Computed values

formula & symmetry & theory & result \\
\hline
Mg$_2$CuSi & No. 38 & DFT-r2SCAN & unscreened plasma energy of free electrons 6.42 eV; least unscreened plasma energy over polarisations 4.89 eV; lowest plasmon 13.96 eV; sunlight absorbed by an opaque piece 35 %; daylight through a 10 nm film 16 %; width of hyperbolic range 0.42 eV \\
CoNiIrGa & No. 216 & DFT-r2SCAN & unscreened plasma energy of free electrons 5.12 eV; lowest plasmon 19.49 eV; plasmonic quality −ε1/ε2 at 633 nm 0.52; sunlight absorbed by an opaque piece 40 %; daylight through a 10 nm film 31 %; mean interband ε2 from 800 to 2500 nm 29 \\
ordered PdIn$_{0.75}$Al$_{0.25}$ & No. 123 & DFT-r2SCAN & unscreened plasma energy of free electrons 7.33 eV; least unscreened plasma energy over polarisations 6.79 eV; lowest plasmon 12.17 eV; plasmonic quality −ε1/ε2 at 633 nm 0.66; sunlight absorbed by an opaque piece 30 %; daylight through a 10 nm film 46 % \\
NbVMo$_2$ & No. 225 & DFT-r2SCAN & unscreened plasma energy of free electrons 7.74 eV; lowest plasmon 11.14 eV; plasmonic quality −ε1/ε2 at 633 nm 0.01; sunlight absorbed by an opaque piece 32 %; daylight through a 10 nm film 14 %; mean interband ε2 from 800 to 2500 nm 38 \\
Pd$_7$SbAs$_2$ & No. 139 & DFT-r2SCAN & unscreened plasma energy of free electrons 4.37 eV; least unscreened plasma energy over polarisations 2.22 eV; lowest plasmon 16.21 eV; plasmonic quality −ε1/ε2 at 633 nm 0.41; sunlight absorbed by an opaque piece 39 %; daylight through a 10 nm film 34 % \\
CaAu$_7$In$_2$Si$_2$ & No. 12 & DFT-r2SCAN & unscreened plasma energy of free electrons 4.63 eV; least unscreened plasma energy over polarisations 4.08 eV; lowest plasmon 10.57 eV; plasmonic quality −ε1/ε2 at 633 nm 0.57; sunlight absorbed by an opaque piece 35 %; daylight through a 10 nm film 26 % \\
RuRh$_2$Al$_3$ & No. 123 & DFT-r2SCAN & unscreened plasma energy of free electrons 4.99 eV; least unscreened plasma energy over polarisations 4.72 eV; lowest plasmon 20.66 eV; sunlight absorbed by an opaque piece 45 %; daylight through a 10 nm film 33 %; width of hyperbolic range 0.00 eV \\
MgIn$_6$Ga$_2$ & No. 71 & DFT-r2SCAN & unscreened plasma energy of free electrons 7.38 eV; least unscreened plasma energy over polarisations 6.61 eV; lowest plasmon 11.65 eV; plasmonic quality −ε1/ε2 at 633 nm 1.9; sunlight absorbed by an opaque piece 13 %; daylight through a 10 nm film 14 % \\